Simulation summary

At the r²SCAN level, TaW$_2$B$_4$ [Immm] shows a DOS at E$_F$ with SOC of 0.30 per eV per atom and a cohesive energy with SOC of 7.27 eV/atom.
At the r²SCAN+rVV10 level, CsCaIrCl$_6$ [P312] shows an average Bader charge of Cs of 0.90 e, an average Bader charge of Ca of 1.59 e, an average Bader charge of Ir of 1.06 e and an average Bader charge of Cl of -0.59 e.